Calculated properties

With r²SCAN, we obtain for Ga8C (space group C2) a density of 5.74 g/cm³, an energy above competing phases of 34 meV/atom, a cohesive energy of 3.34 eV/atom and a states at Fermi level of 0.14 per eV per atom. With r²SCAN, we obtain for B3 Fe1 (space group Pmn2$_{1}$) a density of 4.96 g/cm³, a cohesive energy of 5.89 eV/atom and a states at Fermi level of 0.164 per eV per atom.